Tl2CuVSe4 (space group P2/c, monoclinic)
functional: r2SCAN+rVV10
bulk modulus B: 26 GPa

Cu12Zn6Ge5TeSe24 (space group C2)
functional: hybrid DFT (HSE06)
formation energy: -0.44 eV atom⁻¹

Mo2SiSe2S4 (space group Cmm2, orthorhombic)
functional: r2SCAN+rVV10
total magnetic moment per atom: 0.00 Bohr magnetons per atom

Ti2IrPd2 (space group I4/mmm, tetragonal)
functional: DFT (r2SCAN)
formation energy: -0.75 eV atom⁻¹